1. H_i in a-InGaZnO4, charge -1, with H bonded to Zn at 1.66 Å, Zn at 1.69 Å, and 2.62 Å from the nearest O: r2SCAN (remark: a learned potential made the glass; this method's wavenumbers just missed their lab check) highest hydrogen mode frequency, harmonic 1611 cm^-1, Bader net charge on hydrogen -0.44 e